First-principles data

Crystal & Case & Functional & Remark & Result \\
\hline
C$_{2}$H$_{2}$* → CHC* + H* on Mo(321) & - & RPBE//rev-vdW-DF2 & - & activation barrier relative to the adsorbed reactant 0.89 eV; E$_{a}$,app (from the gas-phase reactant) -2.27 eV \\
amorphous Ga2O3 & Ga atom (bonded to 4 O; to 5 O without the defect; 3.93 Å from the defect) at an O vacancy (charge 0; the missing O was bonded to 3 Ga; nearest metals Ga at 1.6 Å, Ga at 1.6 Å, Ga at 1.9 Å, Ga at 3.4 Å and Ga at 3.5 Å) & DFT-r2SCAN & not checked against measurements; a learned potential made the glass; with the core hole its sign may differ & ΔE$_{B}$(Ga 1s, initial state) with respect to the pristine-film Ga average 0.30 eV; initial-state Ga 1s core-level binding energy shift relative to the same atom in the defect-free structure 0.14 eV \\
reaction Ni(Cp)* → Ni(cyclo[CCHCHCHCH])* + H* on Ni-terminated δ-Ni2Si(100) (axes b < a < c) & - & rev-vdW-DF2 & this method puts whole depositions too far uphill & ΔE of reaction with adsorbates at infinite separation 0.58 eV \\
amorphous indium zinc oxide with an atomic In:Zn ratio of 1:1 & Zn atom (neighbours O at 1.90, 2.01, 2.02 and 2.05 Å; nearest metal In at 2.97 Å; 4.91 Å from the defect) at an O vacancy (charge +1; the missing O was bonded to 1 In and 3 Zn; nearest metals In at 1.7 Å, Zn at 2.2 Å, Zn at 2.4 Å, Zn at 2.9 Å and Zn at 3.3 Å) & DFT-r2SCAN & not checked against measurements; a learned potential made the glass; it may ionize in a larger cell; the isotropic part lacks core polarization; this form is never the stable one in HSE06 & ⁶⁷Zn isotropic hf coupling 10.2 MHz; ⁶⁷Zn HFC tensor principal value of least magnitude 9.3 MHz; intermediate-magnitude ⁶⁷Zn A-tensor principal component 9.7 MHz; ⁶⁷Zn HFC tensor principal value of greatest magnitude 11.5 MHz \\